Computed values

CdIn<sub>2</sub>GeSb<sub>2</sub>As<sub>2</sub> (space group Fmm2, orthorhombic) by rev-vdW-DF2 (remark: doubtful: it includes the strain energy of another functional's geometry) → formation energy referenced to the I-42m phases of CdIn<sub>2</sub>GeAs<sub>4</sub> and CdIn<sub>2</sub>GeSb<sub>4</sub> 19.93 meV per atom